First-principles data

r²SCAN run on SmNi₂B₂C (I4/mmm) finished: bulk resistivity at room temperature = 21.1 micro-ohm cm
r²SCAN run on Pt4Cu3Ge (Im-3m) finished: ΔE_f = -0.22 eV atom⁻¹
r²SCAN run on Mn₂GaCr₃Se₈ (R3̄m) finished: cell volume per atom = 21.8 Å3/atom
GGA-PBEsol run on SrCu₂Al(0001) surface (P6₃/mmc) finished: work function φ = 2.27 eV
HSE06+D3 run on SnSbSeSF (C2/m) finished: theoretical energy band gap = 1.46 eV
PBEsol, with the gap widened to HSE06's run on Cu2Al2Te3Se (Fmm2), carriers: electrons finished: ε_∞ (scissor-corrected to the HSE06 gap) = 8.1, static permittivity ε_s (HSE06-corrected band gap) = 9.8
r2SCAN+rVV10 run on BaBe(CN₂)₂ (Pnma) finished: density = 3.44 g/cm³, E_coh = 5.90 eV atom⁻¹
GGA-PBEsol run on AcNiGe₃ (I4mm) finished: density = 8.71 g/cm³, ΔE vs. competing phases = -56 meV atom⁻¹, D(E_F) = 0.23 per eV per atom
GGA-PBEsol run on ZnAl₅ (P6₃/mmc) finished: bulk modulus K = 84 GPa
r²SCAN run on calcite-type gallium borate (R3̄c) finished: density = 4.98 g/cm³, ΔE vs. competing phases = -28 meV atom⁻¹, E_coh = 5.85 eV atom⁻¹
r²SCAN run on Sc₆Au₅ (Immm) finished: bulk modulus K = 98 GPa
HSE06 run on WTeSe (P-3m1) finished: theoretical direct gap E_g^dir = 1.70 eV